Calculated properties

We ran r2SCAN+rVV10 on Cd2SnSiAs4 (No. 121) and found that its average phonon frequency of the Cd atoms is 104 1/cm, its average phonon frequency of the Sn atoms is 127 1/cm, its average phonon frequency of the Si atoms is 319 1/cm and its average phonon frequency of the As atoms is 170 1/cm.
When Pr2Ta2O7Cl2 (No. 12) is calculated with r2SCAN meta-GGA, the strongest IR peak position is 217 1/cm, the integrated IR intensity (strongest peak) is 3326 km/mol, the infrared intensity sum is 16182 km/mol and the highest polar longitudinal optical phonon frequency is 902 1/cm.
We ran r2SCAN+U on Ba2CrMoO6 (No. 139) and found that its mean Ba on-site force constant is 134 N/m, its mean Cr on-site force constant is 274 N/m, its mean Mo on-site force constant is 468 N/m and its mean O on-site force constant is 174 N/m.
When La3Si3Cl2 (No. 12) is calculated with HSE06 + spin-orbit coupling, the undoped electrical conductivity normalised by relaxation time τ (third principal axis, 300 K) is 11 ×10¹⁸ per Ω m s, the undoped electrical conductivity normalised by relaxation time τ (third principal axis, 600 K) is 9.6 ×10¹⁸ per Ω m s and the undoped electrical conductivity normalised by relaxation time τ (third principal axis, 900 K) is 8.8 ×10¹⁸ per Ω m s.